Computed values

Task: estimate the PBE0-D3(BJ)//ωB97X-D3(BJ) result for the gas-phase proton-transfer reaction ScCl3 + HCOOH → Sc(HCOO)Cl2 + HCl (remark: the same calculation in ωB97M-V missed its lab check on activation energies; the saddle lies below the separated products).
Answer: activation enthalpy ΔH‡ at 298 K for the singlet pathway from isolated reactants -70.1 kJ mol⁻¹